1. Ga₄TeSe₂S in #160: PBE+D3(BJ) hole mass (harmonic mean over directions) 0.280 m_e
2. MgSrS₂ in #123, at the lattice parameters of SrMgSe₂: r²SCAN+rVV10 hole mass (harmonic mean over directions) 0.526 m_e
3. Al7P4As3 in Cm: PBEsol hole mass (harmonic mean over directions) 0.304 m_e
4. GeSiO₄ in #65: PBE+D3 hole mass (harmonic mean over directions) 1.363 m_e
5. Zr₂GeSiO₈ in #82: PBEsol (remark: doubtful) hole mass (harmonic mean over directions) 1.488 m_e
6. Cd₂SSe in #160, +0.5% biaxial strain parallel to (0001): PBE hole mass (harmonic mean over directions) 0.235 m_e, energy relative to the unstrained cell 0.222 meV/atom, mean in-plane stress, positive in tension 0.421 GPa
7. HfSnS₄ in #164: rev-vdW-DF2 hole mass (harmonic mean over directions) 0.751 m_e
8. TiC₂O₆ in #5: MS2 (remark: doubtful) hole mass (harmonic mean over directions) 2.422 m_e